Compound  System  Theory  Transverse strain in the plane [%]
ordered Mg0.5Cd0.5Cl2  two-dimensional crystal, uniaxially strained in-plane by +2%, normal to a shortest lattice vector  DFT (PBEsol)  -0.559
PbSnCl4  two-dimensional crystal, uniaxial ε = +4% along the shortest lattice translation  DFT (PBE)  -1.041
SnGeS2TeSe  two-dimensional crystal, uniaxially strained in-plane by +2%, normal to a shortest lattice vector  DFT (PBE)  -0.606
W2SSe3  sheet, +3% uniaxial strain in its plane, at right angles to a shortest lattice vector  r2SCAN meta-GGA  -0.582